Task: estimate the r2SCAN result for HfW3Ge2Si6 [Cm, No. 8].
Answer: electronic DOS in a window of about ±0.4 eV centered on the Fermi energy 0.230 states/eV per atom

Q: What does LDA give for CO2 [I-4m2]?
A: The E_form is -1.31 eV atom⁻¹.